When a single oxygen vacancy near the interface between (100)-oriented orthorhombic HfO₂ and the amorphous SiO₂ beneath it (2.1 Å into the amorphous SiO2 from interface 2, at a site bonded to 2 Si) is calculated with HISS (remark: one site in one model; not converged with the cell's size; the same calculation in HSE06 missed its lab check), the thermodynamic transition level (+2/0) with respect to the valence band maximum of orthorhombic HfO₂ is 2.07 eV.